First-principles data

Sn2Pt2S7Se (Cm) (-1.5% uniaxial strain along [100]) was studied in r2SCAN+D3(BJ), where its electron band mass equals 0.50 m0.

Within DFT-PBE, orthorhombic AgCdVO4 (Pnma) (under uniaxial strain of -3.6% in the [001] direction, other dimensions fixed) is found to have an electron band mass of 0.94 m0.